Relaxed structures from a DFT study of interstitial O at the C core of the basal 30° Shockley partial in SiC (P63mc)

They can include metastable forms and reference structures, such as a clean host or a free molecule. Learned potentials proposed many of the starting structures, and made any amorphous part.

The defect in the dipole's cell (C448OSi448), relaxed in r2SCAN:
897
Lattice="19.1785 -20.1684 -0.681 18.2296 20.1684 0.7312 0 0 12.3107" pbc="T T T"
C 20.709 -0.312 0.018
Si 17.145 0.312 0.041
Si 20.818 -2.2 0.138
C 15.392 -0.328 0.098
Si 11.829 0.273 0.056
C 17.267 -17.957 0.187
Si 20.832 -17.334 0.189
C 20.886 -15.443 0.246
C 20.896 -5.353 0.245
Si 19.104 -4.728 0.232
C 19.052 -2.833 0.164
C 24.432 -2.801 0.189
Si 15.488 -2.216 0.198
Si 26.208 -2.138 0.2
C 15.551 -15.434 0.283
Si 19.112 -14.809 0.257
C 19.141 -12.913 0.289
C 24.502 -12.929 0.314
Si 15.584 -12.287 0.324
Si 20.925 -12.29 0.291
C 15.592 -10.403 0.324
C 20.932 -10.398 0.303
Si 17.368 -9.771 0.302
Si 22.714 -9.763 0.325
C 17.361 -7.878 0.285
C 22.706 -7.862 0.32
Si 15.581 -7.258 0.299
Si 20.918 -7.244 0.286
C 15.56 -5.372 0.273
Si 13.778 -4.751 0.311
Si 24.473 -4.697 0.281
C 13.736 -2.856 0.277
Si 10.241 -2.327 0.312
C 13.806 -12.903 0.363
C 10.258 -10.391 0.425
C 26.289 -10.408 0.389
Si 12.037 -9.774 0.374
C 12.033 -7.892 0.354
Si 10.252 -7.286 0.412
Si 26.285 -7.213 0.395
C 10.247 -5.414 0.412
C 26.28 -5.301 0.361
Si 8.573 0.134 0.441
Si 28.071 -9.771 0.457
C 28.067 -7.858 0.481
Si 8.474 -4.789 0.481
Si 29.894 -4.699 0.545
C 8.474 -2.91 0.505
C 31.672 -5.351 0.597
C 29.938 -2.802 0.604
Si 4.993 -2.229 0.631
C 8.659 1.977 0.65
C 3.214 -2.848 0.653
Si 31.751 -2.192 0.688
C 5.068 -0.333 0.721
C 31.878 -0.297 0.834
Si 3.32 0.309 0.76
Si 35.418 0.321 0.832
Si 30.141 0.344 0.909
C 3.424 2.2 0.863
Si 6.977 2.778 0.885
C 30.202 2.242 1.024
Si 33.738 2.846 0.958
C 7.09 4.675 0.996
Si 5.302 5.337 0.963
Si 7.114 7.855 1.044
Si 28.48 2.971 1.142
Si 10.707 5.278 1.135
Si 32.017 5.375 1.068
C 10.691 7.2 1.133
C 28.491 4.827 1.163
Si 26.711 5.42 1.242
C 26.71 7.297 1.232
Si 12.475 7.85 1.218
Si 28.489 7.905 1.171
C 12.465 9.752 1.224
Si 24.927 10.398 1.225
C 24.928 12.278 1.217
C 25 2.252 1.318
C 12.507 4.684 1.281
C 23.185 4.752 1.326
Si 16.083 5.351 1.343
Si 21.408 5.372 1.349
C 16.056 7.247 1.295
C 21.386 7.264 1.314
Si 17.831 7.877 1.312
Si 23.156 7.896 1.286
C 17.82 9.766 1.296
C 23.15 9.775 1.264
Si 14.25 10.39 1.268
Si 19.598 10.398 1.293
C 14.253 12.291 1.284
C 19.603 12.291 1.296
Si 12.472 12.923 1.251
Si 17.827 12.915 1.307
Si 23.157 12.904 1.264
C 17.851 14.804 1.335
C 23.17 14.785 1.291
Si 16.079 15.438 1.336
Si 21.407 15.428 1.328
Si 25.074 0.352 1.44
C 14.345 2.193 1.441
C 19.711 2.216 1.436
Si 12.526 2.79 1.389
Si 17.924 2.837 1.438
Si 23.226 2.864 1.377
C 17.871 4.727 1.37
C 16.129 17.334 1.395
Si 17.919 17.963 1.409
C 23.344 -0.298 1.531
Si 19.808 0.32 1.542
C 17.998 19.858 1.486
C 18.06 -0.321 1.583
Si 14.446 0.303 1.609
C 19.928 -17.96 1.713
Si 18.164 -17.329 1.734
C 16.391 -2.843 1.736
C 21.73 -2.823 1.7
Si 18.149 -2.209 1.691
Si 23.501 -2.182 1.693
C 12.647 -0.334 1.703
O 9.602 1.803 1.719
C 18.214 -15.439 1.79
Si 16.446 -14.805 1.822
Si 21.792 -14.817 1.795
C 21.819 -12.917 1.827
Si 18.251 -12.289 1.833
C 18.259 -10.401 1.84
Si 20.038 -9.768 1.839
C 14.693 -7.879 1.846
C 20.03 -7.871 1.826
Si 18.247 -7.251 1.818
C 18.224 -5.363 1.783
C 23.581 -5.336 1.822
Si 16.439 -4.736 1.794
Si 21.781 -4.718 1.779
C 27.206 -2.722 1.818
Si 12.818 -2.222 1.807
C 16.471 -12.912 1.853
Si 12.924 -12.274 1.913
Si 23.607 -12.295 1.851
C 12.928 -10.397 1.905
C 23.61 -10.398 1.871
Si 14.702 -9.77 1.866
Si 25.394 -9.762 1.917
C 25.388 -7.85 1.923
Si 12.912 -7.263 1.881
Si 23.597 -7.231 1.864
C 12.892 -5.376 1.864
Si 11.11 -4.755 1.934
Si 27.19 -4.655 1.906
C 11.059 -2.827 1.934
Si 9.365 -9.774 1.972
C 9.362 -7.898 1.957
Si 7.589 -7.277 2.015
Si 28.965 -7.224 2.037
C 7.596 -5.401 2.033
C 28.975 -5.319 2.053
Si 5.836 -4.752 2.093
C 5.872 -2.859 2.145
Si 7.661 -2.257 2.095
Si 29.05 -2.16 2.144
C 7.821 -0.363 2.147
Si 32.58 -4.722 2.159
C 32.63 -2.825 2.226
Si 2.344 -2.211 2.203
Si 34.429 -2.201 2.262
C 2.416 -0.316 2.278
Si 0.663 0.318 2.306
Si 6.026 0.28 2.252
Si 27.635 0.55 2.348
C 34.518 -0.306 2.36
Si 32.76 0.33 2.399
C 6.137 2.171 2.44
Si 4.346 2.817 2.425
C 29.273 -0.294 2.454
C 32.844 2.219 2.493
C 4.395 4.711 2.486
Si 31.092 2.862 2.565
C 31.125 4.751 2.613
Si 8.008 5.295 2.569
C 8.014 7.212 2.588
C 27.621 2.369 2.706
C 9.822 4.658 2.67
Si 29.371 5.419 2.694
C 29.377 7.296 2.702
Si 9.797 7.846 2.661
C 9.789 9.752 2.686
Si 25.853 2.917 2.827
C 25.829 4.791 2.8
Si 13.406 5.334 2.824
Si 24.057 5.397 2.848
C 13.38 7.235 2.775
C 24.045 7.281 2.823
Si 15.159 7.868 2.822
Si 25.819 7.903 2.777
C 15.146 9.761 2.813
C 20.487 9.77 2.831
C 25.816 9.776 2.756
Si 11.571 10.393 2.753
Si 16.928 10.395 2.832
Si 22.263 10.401 2.808
C 11.569 12.3 2.776
C 16.932 12.292 2.842
C 22.267 12.288 2.806
Si 15.153 12.916 2.831
Si 20.495 12.913 2.835
C 22.36 2.229 2.935
Si 9.992 2.805 2.935
C 15.2 4.715 2.885
C 20.531 4.736 2.901
Si 18.75 5.361 2.9
C 18.724 7.255 2.858
Si 20.496 7.884 2.851
C 15.177 14.808 2.86
C 20.514 14.8 2.862
Si 18.747 15.435 2.882
C 18.791 17.329 2.937
C 26.055 -0.248 2.993
C 11.749 2.177 3.034
C 17.048 2.207 2.988
Si 15.252 2.826 2.97
Si 20.581 2.847 2.96
C 15.403 -0.329 3.141
C 20.701 -0.312 3.099
Si 17.152 0.312 3.098
Si 22.447 0.335 3.051
C 19.049 -2.833 3.244
Si 20.814 -2.199 3.218
C 17.267 -17.957 3.263
Si 20.834 -17.334 3.264
C 20.887 -15.443 3.323
Si 19.113 -14.809 3.334
C 15.561 -5.373 3.347
C 20.895 -5.354 3.324
Si 19.103 -4.728 3.311
C 13.738 -2.86 3.331
C 24.448 -2.788 3.265
Si 15.489 -2.218 3.262
Si 26.236 -2.118 3.283
Si 11.817 0.276 3.327
C 15.552 -15.434 3.36
C 13.806 -12.903 3.44
C 19.141 -12.914 3.367
C 24.502 -12.924 3.392
Si 15.585 -12.287 3.399
Si 20.925 -12.29 3.368
C 15.592 -10.402 3.399
C 20.932 -10.399 3.38
Si 12.037 -9.773 3.45
Si 17.369 -9.771 3.379
Si 22.714 -9.764 3.403
C 12.033 -7.891 3.431
C 17.361 -7.878 3.361
C 22.705 -7.863 3.398
Si 15.581 -7.258 3.376
Si 20.917 -7.244 3.364
C 26.282 -5.301 3.437
Si 13.78 -4.753 3.382
Si 24.479 -4.691 3.358
C 10.257 -10.389 3.502
C 26.29 -10.406 3.465
Si 28.072 -9.768 3.534
Si 10.252 -7.285 3.48
Si 26.285 -7.212 3.472
C 10.247 -5.413 3.483
C 28.067 -7.856 3.558
Si 8.476 -4.786 3.571
Si 29.892 -4.7 3.627
C 8.476 -2.911 3.624
Si 10.23 -2.302 3.581
C 31.671 -5.35 3.675
C 3.216 -2.846 3.724
C 29.934 -2.804 3.694
Si 4.996 -2.223 3.701
Si 31.746 -2.187 3.773
C 5.078 -0.328 3.768
Si 3.325 0.309 3.818
Si 8.617 0.295 3.797
C 31.858 -0.293 3.93
Si 35.419 0.321 3.909
C 3.425 2.2 3.938
Si 30.101 0.352 4.004
Si 7.056 2.813 4.033
Si 33.738 2.846 4.035
Si 5.301 5.343 4.042
C 10.231 -0.489 4.149
C 30.204 2.24 4.108
C 7.087 4.7 4.081
Si 32.018 5.375 4.145
Si 7.115 7.857 4.121
C 8.834 2.174 4.197
Si 28.475 2.928 4.229
C 28.487 4.803 4.245
Si 10.73 5.33 4.242
C 10.701 7.229 4.218
Si 28.488 7.907 4.249
Si 26.713 5.415 4.32
C 26.711 7.294 4.309
Si 12.485 7.863 4.299
C 12.469 9.76 4.303
C 23.151 9.775 4.342
Si 14.253 10.394 4.346
Si 24.927 10.399 4.301
C 24.929 12.281 4.292
Si 12.472 12.924 4.329
Si 23.158 12.908 4.338
C 25 2.261 4.392
C 12.532 4.712 4.373
C 17.871 4.726 4.449
C 23.185 4.753 4.403
Si 16.084 5.351 4.424
Si 21.408 5.373 4.426
C 16.056 7.248 4.374
C 21.386 7.265 4.392
Si 17.832 7.877 4.39
Si 23.156 7.896 4.363
C 17.82 9.766 4.374
Si 19.598 10.399 4.371
C 14.254 12.294 4.362
C 19.603 12.292 4.374
Si 17.828 12.915 4.384
C 17.851 14.805 4.412
C 23.172 14.791 4.362
Si 16.079 15.438 4.413
Si 21.408 15.43 4.403
Si 25.113 0.369 4.501
C 14.414 2.198 4.542
C 19.71 2.215 4.515
Si 12.629 2.821 4.514
Si 17.924 2.836 4.519
Si 23.227 2.865 4.451
C 16.13 17.333 4.473
Si 17.919 17.963 4.487
C 23.364 -0.289 4.592
Si 19.8 0.32 4.622
C 17.999 19.858 4.564
C 18.043 -0.319 4.665
Si 14.552 0.301 4.684
C 19.929 -17.961 4.788
Si 18.164 -17.33 4.811
C 16.382 -2.84 4.814
C 21.734 -2.82 4.775
Si 18.143 -2.208 4.77
Si 23.506 -2.174 4.766
C 12.862 -0.362 4.769
C 18.214 -15.44 4.868
Si 16.445 -14.805 4.899
Si 21.789 -14.812 4.872
C 16.47 -12.911 4.931
C 21.818 -12.914 4.905
Si 18.251 -12.289 4.911
Si 23.607 -12.294 4.929
C 18.259 -10.401 4.917
C 23.61 -10.397 4.949
Si 14.707 -9.775 4.943
Si 20.038 -9.768 4.916
C 14.705 -7.891 4.924
C 20.029 -7.872 4.904
Si 18.245 -7.251 4.895
Si 23.598 -7.231 4.939
C 12.926 -5.415 4.941
C 18.221 -5.363 4.861
C 23.582 -5.335 4.897
Si 16.435 -4.735 4.872
Si 21.783 -4.717 4.855
C 27.197 -2.732 4.9
Si 12.876 -2.255 4.884
Si 12.924 -12.273 4.989
C 12.929 -10.395 4.982
Si 9.366 -9.771 5.049
Si 25.395 -9.761 4.994
C 9.364 -7.89 5.034
C 25.388 -7.849 5
Si 12.929 -7.283 4.958
Si 11.153 -4.832 5.008
Si 27.187 -4.658 4.984
C 11.167 -3 5.006
Si 7.588 -7.278 5.092
Si 28.965 -7.225 5.116
C 7.589 -5.405 5.111
C 28.972 -5.322 5.132
Si 5.828 -4.756 5.17
Si 32.581 -4.723 5.236
C 5.843 -2.869 5.224
Si 7.602 -2.243 5.172
Si 29.021 -2.148 5.223
C 7.62 -0.347 5.25
C 32.634 -2.828 5.301
Si 2.35 -2.211 5.28
Si 34.43 -2.201 5.338
Si 5.93 0.303 5.341
C 2.432 -0.315 5.353
C 34.523 -0.306 5.434
Si 0.67 0.316 5.382
C 29.16 -0.263 5.515
Si 32.771 0.331 5.467
C 6.099 2.188 5.514
Si 4.331 2.83 5.5
C 32.846 2.221 5.57
Si 31.095 2.864 5.639
C 4.388 4.719 5.562
Si 8.011 5.315 5.645
C 9.813 4.669 5.731
C 31.127 4.752 5.69
C 8.014 7.225 5.668
Si 9.797 7.858 5.745
C 27.592 2.372 5.779
Si 9.814 2.756 5.755
Si 29.372 5.421 5.763
C 29.378 7.297 5.776
C 9.789 9.76 5.765
C 25.817 9.778 5.832
Si 11.572 10.397 5.831
C 10.248 -0.504 5.885
Si 25.838 2.928 5.902
C 25.823 4.797 5.879
Si 13.414 5.346 5.914
Si 24.053 5.4 5.926
C 13.385 7.244 5.859
C 18.725 7.256 5.936
C 24.044 7.284 5.9
Si 15.163 7.873 5.903
Si 20.497 7.884 5.928
Si 25.819 7.904 5.853
C 15.148 9.764 5.892
C 20.488 9.77 5.908
Si 16.929 10.397 5.91
Si 22.264 10.402 5.885
C 11.57 12.303 5.854
C 16.932 12.292 5.919
C 22.268 12.29 5.882
Si 15.154 12.917 5.909
Si 20.495 12.915 5.912
C 15.178 14.808 5.938
C 20.516 14.801 5.939
C 25.948 -0.286 6.049
C 11.661 2.166 6.002
C 22.364 2.229 6.013
Si 20.584 2.847 6.039
C 15.205 4.72 5.973
C 20.533 4.735 5.979
Si 18.752 5.362 5.979
Si 18.748 15.436 5.959
C 18.794 17.33 6.015
Si 22.459 0.335 6.119
Si 27.589 0.554 6.143
C 17.059 2.208 6.08
Si 15.271 2.829 6.067
C 20.709 -0.311 6.173
Si 11.876 0.27 6.217
Si 17.154 0.312 6.201
C 17.265 -17.957 6.341
Si 20.828 -17.334 6.341
C 19.051 -2.833 6.319
C 24.431 -2.801 6.344
Si 20.817 -2.199 6.294
C 15.405 -0.329 6.259
C 15.551 -15.434 6.438
C 20.885 -15.443 6.4
Si 19.111 -14.809 6.412
C 19.14 -12.913 6.444
Si 20.925 -12.29 6.446
C 17.361 -7.878 6.441
Si 20.918 -7.244 6.441
C 15.562 -5.374 6.428
C 20.896 -5.353 6.4
Si 19.104 -4.728 6.388
Si 24.472 -4.697 6.437
C 13.744 -2.862 6.432
Si 15.493 -2.218 6.355
Si 26.208 -2.138 6.355
C 13.805 -12.903 6.518
C 24.503 -12.928 6.47
Si 15.584 -12.287 6.479
C 15.592 -10.403 6.479
C 20.932 -10.398 6.458
C 26.289 -10.403 6.544
Si 12.037 -9.773 6.529
Si 17.369 -9.771 6.457
Si 22.714 -9.763 6.48
C 12.033 -7.891 6.509
C 22.706 -7.862 6.475
Si 15.582 -7.259 6.454
C 26.28 -5.3 6.517
Si 13.782 -4.754 6.465
Si 10.248 -2.312 6.477
C 10.258 -10.391 6.579
Si 28.071 -9.766 6.613
C 28.066 -7.854 6.637
Si 10.252 -7.285 6.566
Si 26.284 -7.212 6.551
C 10.248 -5.413 6.566
Si 8.478 -4.785 6.635
Si 29.894 -4.699 6.7
C 8.484 -2.905 6.664
Si 8.663 0.252 6.713
C 31.672 -5.349 6.753
C 3.215 -2.847 6.807
C 29.938 -2.801 6.759
Si 4.993 -2.225 6.785
Si 31.751 -2.191 6.843
C 5.067 -0.331 6.875
Si 3.318 0.309 6.913
C 31.878 -0.297 6.989
Si 35.416 0.321 6.985
C 3.416 2.2 7.014
Si 30.141 0.344 7.064
Si 7.048 2.785 7.085
Si 33.736 2.846 7.113
Si 5.303 5.337 7.117
C 8.847 2.113 7.162
C 30.202 2.242 7.18
C 7.092 4.684 7.152
Si 32.017 5.375 7.223
Si 7.113 7.861 7.2
Si 28.48 2.971 7.298
C 28.491 4.827 7.318
Si 10.712 5.311 7.301
C 10.698 7.222 7.293
Si 28.489 7.905 7.326
C 12.51 4.694 7.44
Si 26.711 5.42 7.397
C 26.71 7.297 7.387
Si 12.48 7.863 7.378
Si 23.156 7.896 7.441
C 12.468 9.761 7.381
C 23.151 9.775 7.419
Si 14.252 10.394 7.424
Si 19.599 10.399 7.448
Si 24.927 10.398 7.379
C 14.254 12.294 7.44
C 24.928 12.278 7.369
Si 12.473 12.925 7.407
Si 23.158 12.907 7.417
C 23.171 14.789 7.443
C 25 2.252 7.474
Si 12.54 2.793 7.546
Si 23.226 2.864 7.532
C 17.875 4.728 7.529
C 23.185 4.752 7.482
Si 16.089 5.356 7.504
Si 21.408 5.372 7.505
C 16.059 7.251 7.454
C 21.386 7.264 7.47
Si 17.834 7.879 7.469
C 17.821 9.767 7.452
C 19.603 12.292 7.451
Si 17.828 12.916 7.462
C 17.85 14.805 7.489
Si 16.079 15.439 7.491
Si 21.407 15.429 7.482
Si 25.074 0.352 7.596
C 14.355 2.193 7.603
C 19.716 2.216 7.596
Si 17.932 2.839 7.601
C 16.128 17.334 7.55
Si 17.917 17.963 7.563
C 17.995 19.858 7.639
C 18.064 -0.321 7.743
C 23.344 -0.298 7.687
Si 19.811 0.32 7.7
Si 18.151 -2.21 7.848
Si 23.501 -2.182 7.849
Si 14.458 0.3 7.77
C 19.921 -17.96 7.864
Si 18.16 -17.328 7.888
C 18.213 -15.439 7.945
Si 21.789 -14.816 7.949
C 18.225 -5.364 7.938
Si 21.781 -4.718 7.934
C 16.394 -2.845 7.894
C 21.73 -2.823 7.855
C 12.667 -0.351 7.858
Si 16.445 -14.804 7.977
C 16.47 -12.912 8.008
C 21.818 -12.917 7.982
Si 18.251 -12.289 7.988
Si 23.606 -12.295 8.006
C 18.259 -10.401 7.995
C 23.61 -10.397 8.026
Si 14.702 -9.77 8.021
Si 20.038 -9.768 7.994
C 14.695 -7.88 8.002
C 20.03 -7.872 7.982
Si 12.913 -7.266 8.036
Si 18.247 -7.252 7.973
Si 23.597 -7.231 8.019
C 12.894 -5.379 8.02
C 23.581 -5.335 7.978
Si 16.441 -4.738 7.95
C 27.206 -2.722 7.974
Si 12.828 -2.234 7.962
Si 12.924 -12.275 8.067
C 12.928 -10.397 8.059
Si 9.365 -9.776 8.126
Si 25.394 -9.761 8.073
C 9.362 -7.901 8.11
C 25.387 -7.849 8.079
Si 11.113 -4.76 8.088
Si 27.19 -4.655 8.062
C 11.067 -2.835 8.089
Si 7.588 -7.28 8.167
Si 28.965 -7.223 8.194
C 7.594 -5.407 8.183
C 28.975 -5.318 8.209
Si 5.835 -4.756 8.246
Si 7.658 -2.268 8.242
Si 32.58 -4.722 8.315
C 5.869 -2.863 8.298
Si 29.05 -2.16 8.3
C 7.813 -0.378 8.302
C 32.629 -2.825 8.381
Si 2.339 -2.211 8.356
Si 34.428 -2.201 8.417
C 2.406 -0.316 8.427
Si 6.011 0.279 8.403
C 34.518 -0.306 8.515
Si 0.657 0.318 8.458
Si 27.635 0.55 8.504
C 29.274 -0.294 8.609
Si 32.76 0.33 8.554
C 6.107 2.168 8.576
C 32.843 2.22 8.648
Si 4.33 2.816 8.569
C 4.391 4.71 8.638
Si 31.092 2.862 8.72
Si 8.003 5.309 8.717
C 8.01 7.221 8.744
Si 9.778 2.726 8.751
C 9.796 4.648 8.79
C 31.125 4.75 8.769
Si 29.37 5.419 8.849
Si 9.795 7.853 8.819
C 9.788 9.757 8.843
C 27.621 2.368 8.861
C 13.381 7.236 8.932
C 29.377 7.296 8.857
Si 25.819 7.903 8.932
C 25.816 9.776 8.91
Si 11.57 10.395 8.909
C 11.569 12.302 8.932
Si 25.853 2.917 8.983
C 15.199 4.717 9.042
C 25.829 4.79 8.955
Si 13.404 5.335 8.978
Si 24.057 5.396 9.004
C 18.725 7.256 9.015
C 24.045 7.281 8.978
Si 15.16 7.87 8.979
Si 20.497 7.884 9.007
C 15.146 9.762 8.969
C 20.487 9.77 8.986
Si 16.928 10.396 8.988
Si 22.263 10.401 8.962
C 16.932 12.292 8.997
C 22.266 12.288 8.959
Si 15.153 12.917 8.988
Si 20.494 12.913 8.989
C 15.177 14.808 9.016
C 20.513 14.799 9.016
Si 18.746 15.435 9.037
C 26.055 -0.248 9.149
C 11.608 2.139 9.073
C 17.044 2.207 9.147
C 22.361 2.229 9.092
Si 15.247 2.826 9.129
Si 20.584 2.848 9.118
C 20.533 4.736 9.058
Si 18.752 5.363 9.058
C 18.788 17.328 9.091
Si 22.448 0.335 9.208
C 15.403 -0.332 9.302
C 20.702 -0.312 9.257
Si 17.151 0.311 9.257
C 17.267 -17.957 9.419
Si 20.823 -17.333 9.415
C 19.05 -2.834 9.401
C 24.448 -2.788 9.421
Si 15.491 -2.221 9.419
Si 20.815 -2.2 9.375
Si 26.236 -2.118 9.439
C 15.552 -15.434 9.516
C 20.884 -15.442 9.477
Si 19.111 -14.808 9.489
C 19.14 -12.913 9.522
C 24.499 -12.926 9.547
Si 20.925 -12.29 9.523
C 20.932 -10.399 9.536
Si 17.369 -9.771 9.534
C 17.362 -7.878 9.517
Si 15.582 -7.26 9.531
Si 20.917 -7.245 9.52
C 15.562 -5.375 9.503
C 20.895 -5.354 9.48
Si 13.781 -4.756 9.538
Si 19.104 -4.729 9.467
Si 24.479 -4.691 9.514
C 13.741 -2.864 9.489
Si 11.791 0.253 9.455
C 13.806 -12.903 9.596
Si 15.585 -12.287 9.555
C 15.592 -10.403 9.554
C 26.288 -10.405 9.621
Si 12.037 -9.775 9.605
Si 22.714 -9.764 9.558
C 12.034 -7.894 9.586
C 22.705 -7.863 9.553
Si 10.253 -7.291 9.634
Si 26.285 -7.212 9.628
C 10.248 -5.423 9.636
C 26.282 -5.301 9.593
C 10.257 -10.39 9.657
Si 28.071 -9.769 9.691
C 28.067 -7.856 9.714
Si 8.475 -4.805 9.72
Si 10.225 -2.327 9.731
C 31.671 -5.35 9.831
Si 29.892 -4.7 9.783
C 8.473 -2.939 9.765
C 29.934 -2.804 9.849
C 3.209 -2.85 9.877
Si 4.985 -2.231 9.851
Si 31.746 -2.187 9.928
C 5.053 -0.336 9.91
Si 8.58 0.241 9.932
Si 3.309 0.308 9.966
C 31.858 -0.293 10.085
Si 35.419 0.321 10.064
C 3.407 2.199 10.083
Si 7.016 2.796 10.144
Si 30.101 0.352 10.16
C 8.783 2.126 10.16
Si 33.737 2.846 10.191
C 7.078 4.689 10.227
Si 5.296 5.34 10.194
C 10.208 -0.518 10.285
C 30.205 2.24 10.264
Si 32.018 5.375 10.301
Si 7.111 7.858 10.277
Si 28.475 2.928 10.385
C 28.487 4.803 10.4
Si 10.703 5.298 10.364
C 10.693 7.212 10.366
Si 28.488 7.907 10.404
C 24.928 12.279 10.447
C 25.001 2.261 10.548
C 12.506 4.691 10.505
Si 26.714 5.415 10.475
C 16.056 7.247 10.53
C 21.387 7.265 10.547
C 26.711 7.294 10.464
Si 12.476 7.854 10.452
Si 17.832 7.877 10.546
Si 23.156 7.896 10.519
C 12.466 9.755 10.457
C 17.82 9.766 10.53
C 23.151 9.775 10.497
Si 14.25 10.391 10.501
Si 19.598 10.398 10.526
Si 24.927 10.398 10.456
C 14.253 12.292 10.517
C 19.603 12.291 10.529
Si 12.472 12.924 10.485
Si 17.827 12.915 10.54
Si 23.157 12.904 10.492
C 23.168 14.784 10.514
Si 12.536 2.797 10.606
Si 23.228 2.865 10.608
C 17.87 4.726 10.605
C 23.185 4.753 10.559
Si 16.082 5.35 10.578
Si 21.409 5.373 10.582
C 17.851 14.804 10.568
Si 16.079 15.438 10.569
Si 21.405 15.427 10.556
C 16.129 17.333 10.628
Si 17.918 17.963 10.642
C 23.365 -0.29 10.747
Si 25.114 0.369 10.656
C 14.357 2.193 10.671
C 19.708 2.215 10.672
Si 17.921 2.836 10.675
C 17.998 19.858 10.72
C 18.042 -0.32 10.821
Si 14.528 0.298 10.833
Si 19.799 0.32 10.778
C 19.929 -17.961 10.946
C 21.734 -2.821 10.93
Si 18.142 -2.209 10.926
Si 23.506 -2.175 10.921
C 12.833 -0.361 10.92
Si 18.164 -17.33 10.967
C 18.214 -15.44 11.024
Si 21.787 -14.812 11.028
C 18.221 -5.363 11.016
Si 16.435 -4.736 11.028
Si 21.784 -4.717 11.011
C 16.381 -2.841 10.972
Si 12.867 -2.256 11.036
Si 16.445 -14.805 11.055
C 16.47 -12.911 11.086
C 21.817 -12.914 11.061
Si 12.924 -12.274 11.145
Si 18.251 -12.289 11.066
Si 23.606 -12.295 11.084
C 12.929 -10.396 11.138
C 18.259 -10.401 11.073
C 23.61 -10.398 11.104
Si 14.707 -9.776 11.099
Si 20.038 -9.768 11.072
C 14.705 -7.893 11.079
C 20.029 -7.872 11.06
Si 12.93 -7.286 11.114
Si 18.245 -7.252 11.051
Si 23.598 -7.231 11.095
C 12.927 -5.418 11.097
C 23.582 -5.336 11.052
Si 27.188 -4.659 11.14
C 27.197 -2.732 11.055
Si 9.366 -9.772 11.205
Si 25.394 -9.762 11.151
C 9.365 -7.893 11.19
C 25.388 -7.849 11.156
Si 7.587 -7.282 11.248
Si 11.152 -4.842 11.163
C 11.164 -3.015 11.157
Si 28.965 -7.226 11.271
C 7.586 -5.411 11.266
C 28.972 -5.323 11.287
Si 5.818 -4.77 11.324
Si 7.579 -2.298 11.302
C 7.559 -0.432 11.337
Si 32.582 -4.723 11.392
C 5.822 -2.892 11.374
Si 2.349 -2.212 11.436
Si 29.021 -2.148 11.379
C 32.635 -2.828 11.457
Si 34.431 -2.201 11.494
C 2.43 -0.316 11.509
Si 0.669 0.316 11.539
Si 5.9 0.284 11.477
C 34.525 -0.306 11.59
Si 32.772 0.331 11.623
C 6.061 2.176 11.631
Si 4.309 2.827 11.639
C 29.161 -0.263 11.67
C 32.847 2.221 11.726
Si 9.77 2.725 11.714
C 4.385 4.717 11.716
Si 31.096 2.864 11.794
C 31.127 4.752 11.846
Si 7.999 5.303 11.791
C 8.008 7.216 11.821
C 27.592 2.372 11.935
C 9.79 4.638 11.863
Si 29.372 5.421 11.918
C 29.378 7.297 11.932
Si 9.794 7.844 11.895
C 9.788 9.752 11.92
C 10.217 -0.529 12.008
C 25.824 4.797 12.035
C 13.378 7.229 12.008
Si 25.819 7.904 12.009
C 15.145 9.759 12.046
C 25.817 9.778 11.988
Si 11.57 10.391 11.986
Si 22.263 10.401 12.041
C 11.569 12.299 12.009
C 22.268 12.289 12.038
C 11.613 2.16 12.131
Si 25.839 2.928 12.058
C 15.195 4.714 12.12
C 20.533 4.736 12.134
Si 13.399 5.326 12.054
Si 18.751 5.361 12.133
Si 24.054 5.4 12.082
C 18.725 7.256 12.091
C 24.044 7.284 12.056
Si 15.157 7.866 12.055
Si 20.497 7.884 12.084
C 20.488 9.77 12.064
Si 16.927 10.394 12.066
C 16.932 12.291 12.075
Si 15.153 12.915 12.065
Si 20.495 12.913 12.068
C 15.178 14.807 12.094
C 20.515 14.8 12.095
Si 18.748 15.435 12.115
C 25.948 -0.286 12.205
C 17.039 2.207 12.226
C 22.363 2.229 12.168
Si 15.239 2.824 12.204
Si 20.583 2.847 12.193
C 18.793 17.33 12.17
Si 22.459 0.335 12.275
Si 27.59 0.554 12.298
